zinc-blende AlAs, aluminum-site silicon complexed with a missing arsenic atom (Si_Al–V_As), in its lowest form at each charge | HSE06 (remark: the pair may not be bound; it may have changed its form; not checked against measurements) | change in defect formation energy at -2% biaxial strain in the (001) plane, most favorable orientation, charge state +2, Fermi level at the VBM 78 meV
Ge(111) capped by a monolayer of Br, one on each topmost Ge, etch step (*Ge)2GeBr2 + F(g) → (*Ge)GeBr2F + *Ge• (F• breaking the Ge-Ge back bond; once the site has reacted with 1 Br2), 1.25 nm² cell | RPBE//r2SCAN+rVV10 (remark: not checked against measurements; an adsorbed atom starts beneath the surface; includes the strain of a crowded layer; other bonds change too) | ΔE_rxn (separated reactants → product) -5.88 eV
near-interface V_C at the polar faces of 4H-SiC under nitrided SiO2, 5.8 Å into the 4H-SiC from interface 2, the C face, (000-1), of 4H-SiC against nitrided SiO2, at a site bonded to 4 Si | HSE06 (remark: one site in one model; this method missed its lab check; includes rebonding) | mass-weighted distortion ΔQ (0/-2) 6.1 amu^½ Å
Ge atom inserted into amorphous Ta2O5, charge 0, mean over cells' lowest sites | r2SCAN (remark: a learned potential made the glass) | net Bader charge of Ge 0.65 e | total magnetization 0.0 μ_B
Ir(CH2CCH2) adsorbed on Ir(111) precovered with 5.8 N per nm², 1.03 nm² cell | optB88-vdW//rev-vdW-DF2 (remark: the same calculation in rev-vdW-DF2 missed its lab check on clean surfaces) | formation energy w.r.t. Ir(s) + CH4(g) + H2(g) 4.67 eV | change in adsorption energy relative to the clean surface (positive = weaker binding) 0.98 eV
H interstitial in amorphous Al-Sn-Zn-O (Al:Sn:Zn = 1:2:4), mean over sites | DD-PBE0 (remark: a learned potential made the glass; not checked against measurements; a larger cell would probably lower r2SCAN's barrier at some sites) | lowest elementary-step barrier for H leaving a metal to become a hydroxyl, charge -1 0.98 eV
BN (F-43m), Be on B's site next to C on N's site, charge -1, spin 1/2, about C3v symmetry, nucleus: C with 3 B at 1.55 Å and 1 Be at 1.82 Å, part of the defect and with the most spin | DD-PBE0 on HSE06 geometries | isotropic ¹³C hyperfine coupling constant 37.6 MHz | ¹³C anisotropic hyperfine parameter b (A∥ = a + 2b) 62.1 MHz | net spin within the atom's Voronoi cell 0.558 electrons
α-cristobalite SiO2(101) with a single-silanol surface concentration of 4.9 × 10¹⁴ cm⁻², reaction O-SiH3* + HCOOH → O-SiH2(O2CH)* + H2 (co-reactant's ligand exchange; following O-H* + SiH3(NiPr2) → O-SiH3* + HNiPr2; the grafted Si is bonded to one O of the surface), 1.63 nm² cell | transition-state theory on RPBE//r2SCAN+rVV10 (remark: r2SCAN+rVV10 missed its lab check on barriers) | log10 of the first-order rate constant in s⁻¹ for barrier crossing from the adsorbed state at 300 °C -0.9 | log10 of the first-order rate constant in s⁻¹ for barrier crossing from the adsorbed state at 400 °C 0.9
rhombohedral Sb2Te3 (R-3m), platinum interstitial (Pt_i) | HSE06 (remark: a lower state may be missing; a further charge may be stable; this method missed its lab check) | sole stable charge state 0.00 e
reaction of WCl6 with CH3CH2OH to form W(CH3CH2O)Cl5 and HCl in the gas phase | r2SCAN-D4//ωB97X-D3(BJ) (remark: the same calculation in ωB97M-V missed its lab check on transition metals' reaction enthalpies) | ΔH of reaction at 298 K -62.4 kJ/mol
OsSi (Pm-3m), free-standing (111) slab, 2.97 nm thick,, 35 atomic layers, both faces Si-terminated, 300 K, current along [10-1], by projection on atomic spheres | r2SCAN | fraction of the ballistic conductance carried by layer 7 from the top (Si) 1.6 % | fraction of the ballistic conductance carried by layer 8 from the top (Os) 4.1 % | fraction of the ballistic conductance carried by layer 9 from the top (Si) 1.4 % | fraction of the ballistic conductance carried by layer 10 from the top (Os) 4.1 % | fraction of the ballistic conductance carried by layer 11 from the top (Si) 1.3 % | fraction of the ballistic conductance carried by layer 12 from the top (Os) 3.8 %
two GaSe-type In2SeTe layers, Te-In-In-Se (from the bottom) on Se-In-In-Te (from the bottom), AbbA BccB stacked, sites lettered from the bottom, anions in capitals | optB86b-vdW (remark: not checked against measurements) | valence-band maximum (VBM) vs. vacuum above the slab -5.666 eV | conduction band edge with respect to the vacuum level above the slab -4.851 eV
amorphous SiOCN with 11% H (modelled as Si40O40N18C10H14), reaction Si-O + HCl → Si-Cl + H-O of one molecule with one Si-O bond, at one 1.66 Å bond picked as typical, with the attacked Si bonded to 2 O, 1 N and 1 C, and the leaving O to 2 Si at an angle of 120° to the bond | r2SCAN+rVV10 (remark: barely checked against measurements; the glass is a bond-switching model; probably about 0.2 eV too low, to judge by coupled cluster on molecules; the highest of 2 saddles) | energy of the transition state with respect to the separated reactants (free molecule and glass) 2.06 eV | activation energy relative to the molecule's lowest-energy state next to the bond 2.18 eV
amorphous GaZnO_x (Ga/Zn = 5/1), O atom (bonded to 3 Ga; 3.02 Å from the defect) (the higher in shift of 2 such) at an O vacancy with one H 2.0 Å away (charge -1; as H on metal; the missing O was bonded to 3 Ga; the metals nearest to the vacant site are Ga at 1.2 Å, Ga at 1.5 Å, Ga at 2.9 Å, Ga at 3.3 Å and Ga at 3.5 Å) | r2SCAN (remark: not checked against measurements; a learned potential made the glass; metals trap two of the electrons; includes a lasting rearrangement of the glass; without the cell's charged background, about 0.2 eV higher per unit of positive charge; with the core hole its sign may differ) | O 1s binding energy shift in the initial-state approximation, relative to the O mean in the pristine film 0.61 eV | O 1s binding energy shift in the initial-state approximation, relative to the same atom without the defect -0.41 eV
dissociation of adsorbed SiHCl3 into adsorbed SiHCl2 and adsorbed Cl on the Si-terminated (111) surface of CoSi2 precovered with 9.0 Cl per nm², 1.12 nm² cell | harmonic transition-state theory on r2SCAN+rVV10//rev-vdW-DF2 (remark: the same calculation in rev-vdW-DF2 missed its lab check on clean surfaces' barriers; the surface itself rearranges; the barrier may be too high, as the path starts above the reactants' lowest state; the saddle has no imaginary mode on a rigid slab; may include a further rebuilding of the surface; the saddle is mainly another motion than the bond's breaking) | log10(k1/s⁻¹), forward step, T = 200 °C -24.7 | log10(k1/s⁻¹), forward step, T = 300 °C -18.3 | log10(k1/s⁻¹), forward step, T = 400 °C -13.8
reaction Ni(CH2CHCH2)(Cp)* → Ni(CH2CHCH)(Cp)* + H* on Ni-terminated δ-Ni2Si(100) (axes b < a < c) | harmonic transition-state theory on optB88-vdW//rev-vdW-DF2 (remark: the same calculation in rev-vdW-DF2 missed its lab check on barriers; an adsorbate's ring lies on the surface, and has nearly left its metal) | log10(k1/s⁻¹), forward step, T = 200 °C 8.6 | log10(k1/s⁻¹), forward step, T = 300 °C 9.3 | log10(k1/s⁻¹), forward step, T = 400 °C 9.8 | lg(k_rev/s⁻¹) at 300 °C, site-normalised, unit coverages 10.6